DFT results

Q: What does r²SCAN+rVV10 give for Na(CH4ON2)Cl·H2O [C2]?
A: The single-crystal elastic constant C11 is 46.0 GPa, the single-crystal elastic constant C12 is 14.6 GPa, the single-crystal elastic constant C13 is 12.7 GPa, the single-crystal elastic constant C22 is 27.6 GPa, the single-crystal elastic constant C23 is 14.5 GPa and the single-crystal elastic constant C33 is 31.2 GPa.

Task: estimate the r²SCAN result for IrPTe [Pca21].
Answer: single-crystal elastic constant C11 364 GPa, single-crystal elastic constant C12 71.0 GPa, single-crystal elastic constant C13 69.9 GPa, single-crystal elastic constant C22 330 GPa, single-crystal elastic constant C23 68.8 GPa and single-crystal elastic constant C33 365 GPa

Task: estimate the r²SCAN result for EuLu2O4 [Pnma].
Answer: single-crystal elastic constant C11 196 GPa, single-crystal elastic constant C12 77.6 GPa, single-crystal elastic constant C13 72.7 GPa, single-crystal elastic constant C22 301 GPa, single-crystal elastic constant C23 94.4 GPa and single-crystal elastic constant C33 254 GPa

Q: What does r²SCAN+U give for CuNi2GeO6 [R3]?
A: The single-crystal elastic constant C15 is 13.6 GPa.

Q: What does r²SCAN give for IrNi2Co [P2/m]?
A: The single-crystal elastic constant C11 is 441 GPa, the single-crystal elastic constant C12 is 178 GPa, the single-crystal elastic constant C13 is 118 GPa, the single-crystal elastic constant C22 is 436 GPa, the single-crystal elastic constant C23 is 139 GPa and the single-crystal elastic constant C33 is 461 GPa.

Task: estimate the r²SCAN result for Pt7MgSi2 [I4/mmm].
Answer: single-crystal elastic constant C11 304 GPa, single-crystal elastic constant C12 193 GPa, single-crystal elastic constant C13 161 GPa, single-crystal elastic constant C33 300 GPa, single-crystal elastic constant C44 64.0 GPa and single-crystal elastic constant C66 128 GPa

Q: What does r²SCAN+rVV10 give for BeSiSb2 [I-42d]?
A: The single-crystal elastic constant C11 is 108 GPa, the single-crystal elastic constant C12 is 42.7 GPa, the single-crystal elastic constant C13 is 41.4 GPa, the single-crystal elastic constant C33 is 109 GPa, the single-crystal elastic constant C44 is 54.6 GPa and the single-crystal elastic constant C66 is 55.4 GPa.

Q: What does r²SCAN+rVV10 give for PdF2 [P21/c]?
A: The single-crystal elastic constant C11 is 53.3 GPa, the single-crystal elastic constant C12 is 27.0 GPa, the single-crystal elastic constant C13 is 49.1 GPa, the single-crystal elastic constant C22 is 32.1 GPa, the single-crystal elastic constant C23 is 45.5 GPa and the single-crystal elastic constant C33 is 133 GPa.

Q: What does r²SCAN give for α-PbO2-type MgH2?
A: The single-crystal elastic constant C44 is 36.6 GPa, the single-crystal elastic constant C55 is 40.5 GPa and the single-crystal elastic constant C66 is 42.3 GPa.

Q: What does r²SCAN+rVV10 give for Cd2ZrF8·6H2O [C2/c]?
A: The single-crystal elastic constant C46 is -0.8 GPa.

Task: estimate the r²SCAN result for Bi2CaB4O10 [P-1].
Answer: single-crystal elastic constant C45 14.1 GPa, single-crystal elastic constant C46 -8.5 GPa and single-crystal elastic constant C56 0.8 GPa

Task: estimate the r²SCAN result for Ba2SrIn2 [C2/m].
Answer: single-crystal elastic constant C46 3.7 GPa